Calculated properties

compound	symmetry	theory	DOS within ~0.4 eV of EF [states/eV per atom]
Ti4MoAl3	P4/mmm	BEEF-vdW	0.817